vacant O site with chlorine introduced, located close to where amorphous Al<sub>2</sub>O<sub>3</sub> meets the (001) face of bixbyite In<sub>2</sub>O<sub>3</sub>, at a depth of 4.7 Å from interface 1 in bixbyite In<sub>2</sub>O<sub>3</sub> by HISS (remark: one site in one model; shallow levels aren't counted) -> stable charge state across the band gap of bixbyite In<sub>2</sub>O<sub>3</sub> 1 e